Computed values

Q: What does DFT (PBEsol) give for Li2TaO3 (C2/m)?
A: The compression modulus is 116 GPa.

Q: What does DFT (r2SCAN) give for CdSnZnO3(010) surface (P21/m) (4.4 Å film)?
A: The surface energy γ is 0.60 J m⁻².

Q: What does r2SCAN+D3(BJ) give for a neutral Sb-site vacancy (V_Sb) (site 1 of 6) in BiInSb6Te12 (P1) (40-atom cell, from the pure elements)?
A: The formation energy E_f is 1.81 eV.

Task: estimate the hybrid DFT (HSE06) result for AgCu5 (P4/mmm).
Answer: near-Fermi-level density of states (DOS, window half-width ≈ 0.2 eV) 0.224 states/eV per atom

Task: estimate the HSEsol result for Li2TeF6(10-10) surface (P-31m) (13.1 Å film).
Answer: calculated minimum vertical band gap 5.508 eV

Task: estimate the DFT (r2SCAN) result for TiMnSb (Pnma) (remark: doubtful).
Answer: ΔHf -0.40 eV/atom

Task: estimate the hybrid DFT (HSE06) result for the (110) surface of ZrTa5Nb4 (P4/mmm) (9.3 Å film).
Answer: near-Fermi-level density of states (DOS, window half-width ≈ 0.2 eV) 0.950 states/eV per atom

Q: What does M06 give for ordered In0.25Al0.75As0.125P0.125Sb0.75 (Cm)?
A: The calculated E_gap is 1.20 eV.

Task: estimate the r2SCAN+SOC result for LaIrGe2Si(100) surface (I4mm) (4.4 Å film).
Answer: workfunction 4.19 eV

Q: What does DFT (PBEsol) give for La2Pd4InAl (P-3m1)?
A: The ΔHf is -0.80 eV/atom.

Task: estimate the hybrid DFT (HSE06) result for the (100) surface of Ba2SbSnP (P21/m) (22.1 Å film).
Answer: calculated E_gap 0.53 eV

Task: estimate the optB88-vdW result for ordered Mn8Si0.5Ge0.5 (C2/m) (remark: doubtful: it includes the strain energy of another functional's geometry).
Answer: formation energy referenced to the I4/mmm phases of Mn8Si and Mn8Ge 1.072 meV atom⁻¹

Task: estimate the r2SCAN+rVV10 result for Pd substituting for Rh in YbRh2Si2 (I4/mmm) (1 in 10).
Answer: near-Fermi-level density of states (DOS, window half-width ≈ 0.4 eV) 2.110 states/eV per atom

Task: estimate the HSEsol result for WMo2Ge6(010) surface (Immm) (12.3 Å film) (remark: doubtful: it includes the strain energy of another functional's geometry).
Answer: surface energy γ 2.02 J m⁻²

Q: What does DFT (PBEsol) give for perovskite YRuO3(001) surface (7.7 Å film) (remark: doubtful)?
A: The surface energy γ is 1.74 J m⁻².

Q: What does DFT (PBEsol) give for a neutral Fr-site vacancy (V_Fr) in Fr4TiSe4 (I-42m) (36-atom cell) (remark: doubtful)?
A: The total spin magnetic moment of the cell is 0.473 μ_B and the largest local spin magnetic moment μ_spin is 0.074 μ_B.